r²SCAN run on amorphous In-Ga-Zn oxide (In:Ga:Zn = 1:3:2), Zn atom (neighbours O at 1.92, 1.94, 1.95 and 2.08 Å; nearest metal Zn at 2.80 Å; 2.45 Å from the defect) at interstitial H (charge 0; as H on metal; nearest metals Zn at 1.9 Å, Zn at 2.5 Å, Ga at 2.5 Å, Zn at 2.7 Å and Ga at 3.0 Å) (remark: a learned potential made the glass; the structure isn't a minimum in HSE06; this form is never the stable one in HSE06) finished: s-channel spin population in the atom's projector augmented-wave sphere = -0.003 electrons, p-projected spin density integrated over the atomic PAW sphere = -0.003 electrons, spin-up minus spin-down d occupation in the atom's PAW sphere = 0.003 electrons